- calcium scandate (Fd-3m, no. 227): MACE-MPA-0+D3(BJ) (machine-learned potential) Hill shear modulus 43.53 GPa, Young's modulus E in the Hill approximation 117.5 GPa, c11 159.7 GPa, c12 115.7 GPa, c44 68.52 GPa, isotropic Poisson ratio (VRH) 0.350
- PbAtI (Cm, no. 8): rVV10 Hill shear modulus 7.11 GPa, Young's modulus E in the Hill approximation 18.72 GPa, highest phonon frequency at q = 0 for the cell used in the calculation 114.3 cm-1, mixing enthalpy with respect to P63mc PbAt2 and P63mc PbI2 0.543 meV/atom, isotropic Poisson ratio (VRH) 0.316, harmonic average of the effective mass of holes over crystal directions 0.500 mₑ
- Al4NP2As (Pm, no. 6): DFT-PBEsol Hill shear modulus 47.54 GPa, Young's modulus E in the Hill approximation 122.3 GPa, isotropic Poisson ratio (VRH) 0.286, empirical Vickers hardness estimate 7.178 GPa, polycrystalline P-wave velocity 7.271 km/s, transverse elastic wave velocity in the polycrystal 3.981 km/s
- MnFe2S4 (C2/m, no. 12): SevenNet-0 (machine-learned potential) Hill shear modulus 94.01 GPa, Young's modulus E in the Hill approximation 250.1 GPa, highest phonon frequency at q = 0 for the cell used in the calculation 729.5 cm-1, isotropic Poisson ratio (VRH) 0.330, polycrystalline P-wave velocity 7.972 km/s, transverse elastic wave velocity in the polycrystal 4.016 km/s
- Mn2Co3Ga (Cmmm, no. 65): PET-OMat-S (machine-learned potential) Hill shear modulus 89.40 GPa, Young's modulus E in the Hill approximation 233.2 GPa, isotropic Poisson ratio (VRH) 0.304, polycrystalline P-wave velocity 6.111 km/s, transverse elastic wave velocity in the polycrystal 3.241 km/s, θ_D from elastic constants 476.5 K
- MnBi2O6 (P-31m, no. 162): DFT-HSE06 (remark: not the ground state; doubtful) Hill shear modulus 44.01 GPa, Young's modulus E in the Hill approximation 116.4 GPa, c11 228.8 GPa, c12 129.5 GPa, c13 62.50 GPa, c33 113.8 GPa
- CaBeSbH (P3m1, no. 156): PET-OMat-S (machine-learned potential) Hill shear modulus 35.59 GPa, Young's modulus E in the Hill approximation 87.30 GPa, c11 116.9 GPa, c12 35.22 GPa, c13 25.18 GPa, c33 82.81 GPa
- CaPdTe (F-43m, no. 216): PET-OMat-S (machine-learned potential) Hill shear modulus 25.29 GPa, Young's modulus E in the Hill approximation 66.55 GPa, c11 90.22 GPa, c12 45.09 GPa, c44 27.29 GPa, isotropic Poisson ratio (VRH) 0.316
- K3SH (Pm-3m, no. 221): PET-OMat-S (machine-learned potential) Hill shear modulus 12.18 GPa, Young's modulus E in the Hill approximation 29.12 GPa, c11 42.42 GPa, c12 2.73 GPa, c44 8.68 GPa, isotropic Poisson ratio (VRH) 0.196
- HfNi4 (I4/m, no. 87): MACE-MPA-0 (machine-learned potential) Hill shear modulus 57.62 GPa, Young's modulus E in the Hill approximation 153.4 GPa, c11 208.7 GPa, c12 102.2 GPa, c13 129.2 GPa, c33 234.1 GPa
- Cd4S3Te (Pm): Stillinger-Weber (force field) Hill shear modulus 33.66 GPa, Young's modulus E in the Hill approximation 84.12 GPa, highest phonon frequency at q = 0 for the cell used in the calculation 372.2 cm-1, isotropic Poisson ratio (VRH) 0.250, polycrystalline P-wave velocity 4.407 km/s, transverse elastic wave velocity in the polycrystal 2.545 km/s
- Ca2Rh (Fm-3m): PET-OMAD-S (machine-learned potential) Hill shear modulus 16.19 GPa, Young's modulus E in the Hill approximation 43.38 GPa, c11 94.73 GPa, c12 20.35 GPa, c44 8.56 GPa, isotropic Poisson ratio (VRH) 0.340
- MgGa2Te4 (R-3m, no. 166): rVV10 Hill shear modulus 13.78 GPa, Young's modulus E in the Hill approximation 35.71 GPa, c11 55.98 GPa, c12 26.32 GPa, c13 12.89 GPa, c33 49.27 GPa
- Zn2GeSiN4 (I-42m, no. 121): PET-OMat-S (machine-learned potential) Hill shear modulus 104.9 GPa, Young's modulus E in the Hill approximation 263.1 GPa, c11 264.9 GPa, c12 143.1 GPa, c13 128.5 GPa, c33 277.0 GPa
- Hg3CdSe2Te2 (Pmm2): DFT-PBEsol Hill shear modulus 13.66 GPa, Young's modulus E in the Hill approximation 37.29 GPa, isotropic Poisson ratio (VRH) 0.365, polycrystalline P-wave velocity 2.941 km/s, transverse elastic wave velocity in the polycrystal 1.355 km/s, θ_D from elastic constants 144.0 K
- inverse Heusler Mn2FeAl: DFT-HSE06 (remark: doubtful) Hill shear modulus 47.59 GPa, Young's modulus E in the Hill approximation 120.9 GPa, c11 107.8 GPa, c12 77.29 GPa, c44 96.97 GPa, isotropic Poisson ratio (VRH) 0.270
- Li2ZnCl2Br2 (Cmmm, no. 65): DFT-PBEsol Hill shear modulus 14.46 GPa, Young's modulus E in the Hill approximation 36.78 GPa, isotropic Poisson ratio (VRH) 0.272, polycrystalline P-wave velocity 3.571 km/s, transverse elastic wave velocity in the polycrystal 1.999 km/s
- BeHgGe2P4 (I-4): MACE-MPA-0 (machine-learned potential) Hill shear modulus 31.92 GPa, Young's modulus E in the Hill approximation 83.62 GPa, c11 97.50 GPa, c12 57.56 GPa, c13 60.27 GPa, c33 109.8 GPa
- HgZn3SeS3 (Pmm2, no. 25): PET-OMat-S (machine-learned potential) Hill shear modulus 27.28 GPa, Young's modulus E in the Hill approximation 71.13 GPa, highest phonon frequency at q = 0 for the cell used in the calculation 305.7 cm-1, isotropic Poisson ratio (VRH) 0.303, polycrystalline P-wave velocity 4.288 km/s, transverse elastic wave velocity in the polycrystal 2.278 km/s
- TiCrC2 (R3m, no. 160): SevenNet-0 (machine-learned potential) Hill shear modulus 68.14 GPa, Young's modulus E in the Hill approximation 187.9 GPa, c11 357.8 GPa, c12 181.9 GPa, c13 184.8 GPa, c33 551.2 GPa
- HgZn4S3Se2 (R3m, no. 160): DFT-PBEsol Hill shear modulus 26.84 GPa, Young's modulus E in the Hill approximation 71.08 GPa, c11 101.9 GPa, c12 49.71 GPa, c13 43.36 GPa
- Ga5AlP3Sb3 (P3m1, no. 156): DFT-PBEsol Hill shear modulus 36.91 GPa, Young's modulus E in the Hill approximation 92.96 GPa, c11 117.4 GPa, c12 40.77 GPa, c13 32.35 GPa, c33 133.8 GPa
- Sr2AuIn3 (Cm, no. 8): PET-OMat-S (machine-learned potential) Hill shear modulus 19.23 GPa, Young's modulus E in the Hill approximation 49.62 GPa, isotropic Poisson ratio (VRH) 0.290, polycrystalline P-wave velocity 3.079 km/s, transverse elastic wave velocity in the polycrystal 1.675 km/s, θ_D from elastic constants 181.2 K
- Pd2AuIn3 (P-3m1, no. 164): SevenNet-0 (machine-learned potential) Hill shear modulus 6.62 GPa, Young's modulus E in the Hill approximation 19.45 GPa, c11 122.9 GPa, c12 100.2 GPa, c13 96.21 GPa, c33 115.1 GPa
- Al4NP3 (P-4m2, no. 115): GFN1-xTB (tight binding) Hill shear modulus 35.73 GPa, Young's modulus E in the Hill approximation 92.25 GPa, c11 132.9 GPa, c12 39.04 GPa, c13 54.62 GPa, c33 101.1 GPa
- BaRhAg2 (R-3m, no. 166): MACE-MPA-0 (machine-learned potential) Hill shear modulus 14.63 GPa, Young's modulus E in the Hill approximation 39.88 GPa, c11 115.9 GPa, c12 46.20 GPa, c13 17.41 GPa, c33 68.52 GPa
- Ga3AlSb2As2 (Pm, no. 6): PET-OMat-S (machine-learned potential) Hill shear modulus 32.52 GPa, Young's modulus E in the Hill approximation 80.71 GPa, highest phonon frequency at q = 0 for the cell used in the calculation 316.7 cm-1, mixing enthalpy with respect to Pm Ga3AlAs4 and Pm Ga3AlSb4 17.67 meV/atom, isotropic Poisson ratio (VRH) 0.241, empirical Vickers hardness estimate 4.911 GPa
- Zr2NiSn (P21/m, no. 11): MACE-MPA-0 (machine-learned potential) Hill shear modulus 35.06 GPa, Young's modulus E in the Hill approximation 95.49 GPa, isotropic Poisson ratio (VRH) 0.362, polycrystalline P-wave velocity 4.670 km/s, transverse elastic wave velocity in the polycrystal 2.173 km/s, θ_D from elastic constants 267.9 K
- InGa3S4 (Pm, no. 6): DFT-PBEsol Hill shear modulus 24.66 GPa, Young's modulus E in the Hill approximation 59.03 GPa, highest phonon frequency at q = 0 for the cell used in the calculation 373.1 cm-1, mixing enthalpy with respect to Pnnm InS and Pnnm GaS 9.734 meV/atom, isotropic Poisson ratio (VRH) 0.197, polycrystalline P-wave velocity 3.800 km/s
- MgZnHfO4 (Imma, no. 74): PET-OMat-S+D3(BJ) (machine-learned potential) Hill shear modulus 70.80 GPa, Young's modulus E in the Hill approximation 183.1 GPa, isotropic Poisson ratio (VRH) 0.293, polycrystalline P-wave velocity 5.993 km/s, transverse elastic wave velocity in the polycrystal 3.244 km/s, θ_D from elastic constants 474.6 K
- MoPt6Zn (P4/mmm, no. 123): MACE-MPA-0 (machine-learned potential) Hill shear modulus 92.29 GPa, Young's modulus E in the Hill approximation 245.6 GPa, c11 348.9 GPa, c12 196.2 GPa, c13 193.1 GPa, c33 315.6 GPa
- In4GaAs3Sb2 (R3m): optB88-vdW Hill shear modulus 20.04 GPa, Young's modulus E in the Hill approximation 52.02 GPa, c11 70.71 GPa, c12 31.04 GPa, c13 24.81 GPa, c33 83.59 GPa